{"formula": "orthorhombic Sr₂InSbTe₅", "sg": "Cmc2₁", "xc": "r2SCAN+rVV10", "average Bader charge of Sr [e]": 1.50, "average Bader charge of In [e]": 0.77, "average Bader charge of Sb [e]": 0.66, "average Bader charge of Te [e]": -0.89}
{"formula": "BaWF7", "sg": "P21/c", "xc": "r2SCAN+U", "average Bader charge of Ba [e]": 1.75, "average Bader charge of W [e]": 3.19, "average Bader charge of F [e]": -0.71}
{"formula": "Na4LiIO6", "sg": "C2/m", "xc": "r²SCAN", "average Bader charge of Na [e]": 0.87, "average Bader charge of Li [e]": 0.91, "average Bader charge of I [e]": 3.57, "average Bader charge of O [e]": -1.33}
{"formula": "tetragonal YCoRuP₂", "sg": "I-4m2", "xc": "r²SCAN", "average Bader charge of Y [e]": 1.72, "average Bader charge of Co [e]": 0.03, "average Bader charge of Ru [e]": -0.35, "average Bader charge of P [e]": -0.70}
{"formula": "Ti4PdAg", "sg": "P4/mmm", "xc": "r²SCAN", "average Bader charge of Pd [e]": -1.28, "average Bader charge of Ag [e]": -0.99}
{"formula": "hexagonal YPd₂Pt₃", "sg": "P6/mmm", "xc": "r²SCAN", "average Bader charge of Y [e]": 1.96, "average Bader charge of Pd [e]": -0.28, "average Bader charge of Pt [e]": -0.47}
{"formula": "triclinic La₂MnFeO₆", "sg": "P-1", "xc": "r2SCAN+U", "average Bader charge of La [e]": 2.15, "average Bader charge of Mn [e]": 1.96, "average Bader charge of Fe [e]": 1.51, "average Bader charge of O [e]": -1.29}
{"formula": "monoclinic SbF₃", "sg": "C2/m", "xc": "r2SCAN+rVV10", "average Bader charge of Sb [e]": 2.25, "average Bader charge of F [e]": -0.75}
{"formula": "orthorhombic TiRh₆In₅", "sg": "Cmmm", "xc": "r²SCAN", "average Bader charge of Ti [e]": 1.54, "average Bader charge of Rh [e]": -0.79, "average Bader charge of In [e]": 0.63}
{"formula": "tetragonal SrPt₂Zn₂", "sg": "I4/mmm", "xc": "r²SCAN", "average Bader charge of Sr [e]": 1.45, "average Bader charge of Pt [e]": -1.13, "average Bader charge of Zn [e]": 0.41}
{"formula": "tetragonal Mn₂Si", "sg": "I4/mmm", "xc": "r²SCAN", "average Bader charge of Mn [e]": 0.15, "average Bader charge of Si [e]": -0.31}
{"formula": "hexagonal Sc₃Ru₃Sn₂Si", "sg": "P-62m", "xc": "r²SCAN", "average Bader charge of Sc [e]": 1.54, "average Bader charge of Ru [e]": -0.98, "average Bader charge of Sn [e]": -0.99, "average Bader charge of Si [e]": 0.28}